Calculated properties

When aluminum replacing indium in indium gallium zinc oxide (R3m, #160) is calculated with DD-RSH-CAM (remark: this charge state isn't settled), the nearest-neighbour Al–O distance, charge state +2 is 1.82 Å, the distance of the Al atom from the lattice site, charge +2 is 0.29 Å, the nearest-neighbour Al–O distance, charge state 0 is 1.98 Å and the distance of the Al atom from the lattice site, charge 0 is 0.01 Å.
When interstitial aluminum in α-tellurium dioxide (P4$_1$2$_1$2, #92) is calculated with DFT (r2SCAN), the nearest-neighbour Al–O distance, charge state +3 is 1.74 Å and the nearest-neighbour Al–O distance, charge state +1 is 1.73 Å.
When aluminum replacing tantalum in ferroelectric lithium tantalate (R3c, #161) is calculated with hybrid DFT (HSE06) (remark: this charge state isn't settled), the nearest-neighbour Al–O distance, charge state +4 is 1.73 Å, the distance of the Al atom from the lattice site, charge +4 is 0.71 Å, the nearest-neighbour Al–O distance, charge state +3 is 1.73 Å, the distance of the Al atom from the lattice site, charge +3 is 0.71 Å, the nearest-neighbour Al–O distance, charge state +2 is 1.73 Å and the distance of the Al atom from the lattice site, charge +2 is 0.63 Å.
We ran DD-RSH-CAM on aluminum replacing tin in rutile stannic oxide and found that its nearest-neighbour Al–O distance, charge state +2 is 1.78 Å, its distance of the Al atom from the lattice site, charge +2 is 0.37 Å, its nearest-neighbour Al–O distance, charge state 0 is 1.86 Å, its distance of the Al atom from the lattice site, charge 0 is 0.18 Å, its nearest-neighbour Al–O distance, charge state -1 is 1.97 Å and its distance of the Al atom from the lattice site, charge -1 is 0.00 Å.